triclinic ordered PbSn4Se2.5Te2.5 [P1, #1], As_Te (site 2 of 5), 1 of 10 replaced by MACE-MPA-0 (machine-learned potential) → energy of substitution 0.6 eV
Hf3AlN [Cmcm], As substituting for Al, 1 in 6 by PBEsol → energy of substitution -1.3 eV
orthorhombic RuCo3Si8 [Fmmm, #69], Ni_Co (site 2 of 2), 1 of 6 replaced by HSE06 (remark: doubtful: it includes the strain energy of another functional's geometry) → energy of substitution -0.6 eV
hexagonal barium titanium oxide, S_O (site 1 of 2), 1 of 18 replaced by PBEsol → energy of substitution 3.5 eV
monoclinic lutetium(III) oxide, P_O (site 2 of 5), 1 of 18 replaced by PBEsol+D3 (remark: doubtful: it includes the strain energy of another functional's geometry) → energy of substitution 7.7 eV
A15 Ti3Ir [Pm-3n], Re substituting for Ir, 1 in 8 by r2SCAN → energy of substitution 1.9 eV
rhombohedral TaWMoP3 [R3, #146], Cr_W, 1 of 4 replaced by HSE06 → energy of substitution 1.3 eV
monoclinic ScRh2PtB [P2/m, #10], Zn_Pt, 1 of 6 replaced by PBEsol → energy of substitution 1.6 eV
tetragonal HfTi5N6 [P4/mmm, #123], O_N (site 3 of 4), 1 of 24 replaced by r2SCAN+rVV10 → energy of substitution -1.7 eV
monoclinic Rb2ZrCl4Br2 [C2/m, #12], In_Zr, 1 of 4 replaced by r2SCAN → energy of substitution 5.8 eV
monoclinic SrLa2AlO [P2/m, #10], Cl_O, 1 of 6 replaced by HSE06 → energy of substitution 3.7 eV
monoclinic Ta2PdS6 [C2/m, #12], N_S (site 2 of 3), 1 of 18 replaced by r2SCAN+D3(BJ) → energy of substitution 2.2 eV
orthorhombic Sr3MnN3 [Cmcm, #63], Pt_Mn, 1 of 4 replaced by r2SCAN → energy of substitution 2.1 eV
Ir5Al [Cmmm], Pt substituting for Ir (site 1 of 3), 1 in 30 by PET-OMat-S (machine-learned potential) → energy of substitution -0.2 eV
ZrMn2Pd9 [P4/mmm], Cd substituting for Pd (site 4 of 4), 1 in 18 by PET-OMat-S (machine-learned potential) → energy of substitution 0.1 eV
TaRuAu [I4mm], Ga substituting for Au, 1 in 9 by HSE06 → energy of substitution -0.3 eV